Within r2SCAN+rVV10, Rb3SF [P4/mbm] is found to have an average volume of rubidium atoms by Bader partitioning of 27.6 Å3, an average volume of sulfur atoms by Bader partitioning of 47.9 Å3 and an average volume of fluorine atoms by Bader partitioning of 15.2 Å3.
Within r2SCAN+U, CuAg3F6 [P21/c] is found to have a mean atomic volume of 13 A^3/atom.